Calculated properties

Within r²SCAN+rVV10, HCHO adsorbed on hydroxylated α-Al2O3(0001), with 15.3 bridging OH per nm² (coverage 0.73 per nm², intact) is found to have a net Bader charge on the adsorbate of -0.07 e and a vacuum level shift on adsorption of 0.20 eV. A free-standing [111] NW (diameter 0.59 nm) of cubic Al [Fm-3m] (12-atom repeat unit) was studied in DFT (r2SCAN) (remark: not checked against measurements; partly reconstructed from the ideal cut), where its excess energy over the bulk crystal (0 K) equals 0.760 eV/atom and its excess energy per nominal surface area (0 K) equals 1.14 J/m². the electron-induced ion-pair dissociation of gaseous RhCl(CO)3 into CO⁺ and RhCl(CO)2⁻ was studied in PBE0-D3(BJ)//ωB97X-D3(BJ) (remark: not checked against measurements), where its thermochemical threshold energy at 0 K equals 13.12 eV. Within RPBE on r²SCAN+rVV10 geometries, a metal-ferroelectric-metal stack of (001)-oriented Pca2_1 Hf0.5Zr0.5O2 and W(001) electrodes at zero bias (monodomain ferroelectric 8 cation layers thick, bcc W strained to be commensurate with it, ordered cation sublattice, sharp interfaces, zero of polarization at cubic fluorite) (remark: the same calculation in r2SCAN+rVV10 missed its lab check; the electrode is strained by up to 5.2%; includes any change in the interface's bonding) is found to have a change in the electron barrier on polarization switching (pointing away from the electrode minus toward it) of -0.20 eV. Within PBEsol on rescaled r²SCAN geometries, a self-supporting film (orientation (111), thickness 0.41 nm) of cubic Cu [Fm-3m] (2 ML thick) is found to have a density of states at the Fermi level of 0.329 states/(eV atom). Within r²SCAN+rVV10, a single Cu adatom on uncoated ZrN(100) (remark: this method missed its lab check on metal adatoms; the program warned about an electronic state) is found to have an adsorption energy from the free atom (negative if bound) of -2.476 eV. gaseous Cu(NH2)(acac) (name: (acetylacetonato)(amido)copper) was studied in ωB97M-V//ωB97X-D3(BJ) (remark: not checked against measurements; a ground state's spin is unsure; spin-contaminated), where its adiabatic ionization energy equals 7.97 eV. Within HISS, a Rh interstitial defect in monoclinic HfO2 (spin magnetic moments of 0 and 1 μB in charge states +3 and +2, respectively) (remark: a lower electronic state was found; an unsure charge correction; such barriers missed their lab check, and real ones can be far lower) is found to have a Marcus capture barrier (electron capture at charge +3) of 0.85 eV. Al(CH3CH(CH2)CH3)(acac)_ads → Al(CH3CH(CH2)CH3)_ads + acac_ads on an IrAl(110) slab with a mixed Al/Ir surface layer (acac: acetylacetonate) was studied in RPBE//rev-vdW-DF2 (remark: the saddle has no imaginary mode on a rigid slab; the surface itself rearranges), where its activation barrier from the adsorbed reactant equals 1.25 eV. Within DFT (PBEsol), the coincidence interface of tetragonal MoSi2(110) with Ti-terminated TiN(111) (matched at 4:9 surface cells, rotated by 0.1°, TiN strained by 0.9% and 0.6%) (remark: not checked against measurements; an idealized interface) is found to have a work of cleaving inside the MoSi2, leaving its interfacial layer attached of 4.34 J/m². Within DFT (r2SCAN), a hexagonal Al1 N1(01-12) slab [P6_3mc] (wurtzite structure, 18.3 Å slab, relaxed in the 1×1 cell, a corrugated cut whose sides interlock by 0.61 Å, with N outermost on both sides, on one of the slab's two faces, for the N atom 2.08 Å below the outermost atom) (remark: may depend on the slab's thickness) is found to have an outward displacement from the bulk site of -0.27 Å, a lateral displacement from the bulk site of 0.12 Å, a Bader charge of -2.28 e, a shortest N-Al distance of 1.826 Å and an atomic magnetic moment of 0.18 μB. V_O near the interfaces of a HfO2/SiO2 bilayer on Si(001) (2.6 Å into the amorphous SiO2 from interface 1, the upper (001) face of Si against SiO2, total charge 0, reaction: among the atoms of Si-Si + HF, a step that breaks F-H and forms Hf-O, O-Hf, Si-H and Si-F) was studied in DFT (r2SCAN) (remark: one path at one site in one model; not checked against measurements), where its energy of the final state relative to the neutral site alone and HF in the gas equals -3.52 eV. Ir_Si-V_Si pair in orthorhombic Ir1 Si1 [Pnma] was studied in DFT (r2SCAN) (remark: not checked against measurements; the perfect crystal would probably distort at 0 K; the crystal distorts easily, so it may depend on the cell; may not be converged with the cell's size), where its binding energy (positive if they attract) (Si vacancy and Ir on Si's site) equals 0.55 eV. the reaction Mo((CH3)3CN)2(N(CH3)2)(NH2)* → Mo((CH3)3CN)2(N(CH3)2)(NH)* + H* on Mo/N-terminated β-Mo2N(001) was studied in rev-vdW-DF2 (remark: this method missed its lab check; the program warned about an electronic state), where its activation barrier from the adsorbed reactant equals 1.44 eV. polar orthorhombic (space group No. 29) Hf0.5Zr0.5O2 co-substituted with Ga (6.25% of cation sites) and Sc (6.25% of cation sites) plus compensating O-site vacancies (3.12% of O sites) (unstressed, disorder represented by a single Hf14Zr14Ga2Sc2O62 quasirandom cell) was studied in DFT (PBEsol) (remark: not checked against measurements; a more distorted form of the stress-free polar phase is lower), where its Hill bulk modulus equals 187 GPa and its Hill shear modulus equals 85 GPa. the reaction H2* → 2 H* on Ni/Si-terminated NiSi(111) precovered with 2.6 Si per nm² (supercell area of 1.16 nm²) was studied in r²SCAN+rVV10//rev-vdW-DF2 (remark: the same calculation in rev-vdW-DF2 missed its lab check on clean surfaces' barriers; it binds differently on the clean surface), where its energy of the transition state less that on the clean surface, both relative to the gas equals 0.35 eV.